First-principles data

Q: What does HSE06 ΔSCF on r2SCAN+rVV10 geometries give for a C atom (in C4H10AlO; bonded to 3 H and Al) of the adsorbed product of the step O-H* + AlMe2(OiPr) → O-AlMe(OiPr)* + CH4 on hydroxylated wurtzite ZnO(10-10) bearing terminal OH, bridging OH and H2O at 3.0, 3.0 and 3.0 per nm² respectively (coverage 0.75 per nm²) (remark: not checked against measurements; the product may have lower forms)?
A: The chemical shift of the carbon 1s binding energy relative to carbon bound to 3 H and Al in dimethylaluminium isopropoxide vapour is -1.24 eV.

Q: What does HSE06 ΔSCF give for a C atom (bonded to 1 P at 1.81 Å and 3 Si at 1.89 to 2.03 Å; bonded to the added P; 1.3 Å into the 4H-SiC from the interface at the Si face (0001) of 4H-SiC) at a Si dangling bond (backed by three C) with P in place of the Si (charge +1; spin moment 1 μB; 0.8 Å into the 4H-SiC from the interface at the Si face (0001) of 4H-SiC) in a stack of model 3 of the polar SiO2/4H-SiC interfaces (remark: atoms' shifts narrowly missed their lab check; one small model of the interface; the mean of any spin-split line)?
A: The ΔBE (C 1s, same atom, with defect minus without) is 1.34 eV.

Task: estimate the PBEsol ΔSCF on r2SCAN+rVV10 geometries result for a C atom (in C4H12N2Zr; bonded to 3 H and N; one of 4 alike) of the adsorbed product of the step O-H* + O-Zr(NMe2)3* → (O)2Zr(NMe2)2* + HNMe2 (earlier: Zr(NMe2)4 binds at O-H and loses NMe2 as HNMe2) on monoclinic HfO2(-111) hydroxylated to 2.3 bridged and 2.3 terminal OH groups/nm² (coverage 0.76 per nm²) (remark: not checked against measurements; the product may have lower forms).
Answer: ΔBE C 1s vs. isolated Zr(NMe2)4 molecule (C bonded to 3 H and N, 8-atom average) -0.41 eV

Task: estimate the HSE06 ΔSCF on r2SCAN+rVV10 geometries result for a C atom (in C12H33N4Zr; bonded to 3 H and C; C-C 1.51 Å) of reacted Zr(NEtMe)4 (turned into C12H33N4Zr (with H from the slab, on O)) on amorphous Al2O3 with 7.2 OH per nm² (coverage 0.45 per nm²) (remark: not checked against measurements; one small patch, and a learned potential made the glass; the surface is metastable, as it has a lower form; other products may be lower).
Answer: C 1s BE shift relative to C bonded to 3 H and C in isolated gas-phase TEMAZ 0.44 eV

Task: estimate the r2SCAN ΔSCF on r2SCAN+rVV10 geometries result for a C atom (bonded to 2 F, and to 2 Mo of the surface) of intact adsorbed CF2 on Mo(110)-(2×1)-O (θ = 1/2, 3-fold hollow sites) (coverage 0.89 per nm²) (remark: not checked against measurements).
Answer: shift in C 1s core ionisation energy (binding energy plus adsorbate-free surface work function) relative to carbon attached to 2 F in CF2 gas -7.09 eV, initial-state C 1s binding energy shift (vs. C bound to 2 F in gaseous CF2, work function of the adsorbate-free surface added) -1.25 eV and final-state (FS) term of the C 1s CLS (ref. C bound to 2 F in CF2 gas, adsorbate-free surface WF added) -5.84 eV

Task: estimate the r2SCAN ΔSCF on r2SCAN+rVV10 geometries result for a C atom (in C4H11HfO2; bonded to 2 H, O and C; one of 2 alike) of the adsorbed product of the step O-Hf(OEt)3* → O-HfH(OEt)2* + MeCH=O (earlier: Hf(OEt)4 monomer binds at O-H and loses OEt as EtOH) on (101) face of alpha-cristobalite SiO2 carrying 4.9 hydroxyls per square nanometre as single silanols (coverage 0.61 per nm²) (remark: not checked against measurements; the product may have lower forms).
Answer: core-level C 1s binding-energy shift (relative to C bonded to 2 H, O and C in gaseous Hf(OEt)4) 0.04 eV, initial-state part of the C 1s shift (relative to C bonded to 2 H, O and C in gaseous Hf(OEt)4) 0.47 eV and final-state (screening) part of the C 1s shift (relative to C bonded to 2 H, O and C in gaseous Hf(OEt)4) -0.43 eV

Task: estimate the PBEsol ΔSCF on r2SCAN+rVV10 geometries result for a C atom (in C2H6N; bonded to 3 H and N; one of 2 alike) of the adsorbed product of the step Hf(NMe2)4 → Hf(NMe2)3* + NMe2* on clean monoclinic ZrO2(-111) slab (coverage 0.75 per nm²) (remark: not checked against measurements; the product may have lower forms).
Answer: C 1s binding-energy shift relative to gas-phase Hf(NMe2)4 (C bonded to 3 H and N), averaged over 8 atoms of this kind -1.08 eV